Calculated properties

- Ba5I2O12 [No. 62]: r2SCAN shifted to the HSE06 gap index of refraction for a-polarized light (589 nm) 1.88, RI at 589 nm (along b) 1.89, real part of the refractive index for E ∥ c at 589 nm 1.89
- LiZnGaF6 [P42nm]: r2SCAN shifted to the HSE06 gap n_o(589 nm) 1.46, real part of the refractive index for E ∥ c at 589 nm 1.48
- LiMnO(AsO4) [No. 2]: r2SCAN+U shifted to the HSE06 gap index of refraction at 589 nm along a principal axis tilted 45° from b 2.16, n(589 nm) at 25° from the a axis 2.23, RI at 589 nm (10° from the c axis) 2.45
- C9H11AlO2S [No. 2]: r2SCAN+rVV10 shifted to the HSE06 gap index of refraction at 589 nm along a principal axis tilted 36° from b 1.64, RI at 589 nm (43° from the c axis) 1.73, n(589 nm) at 37° from the a axis 1.86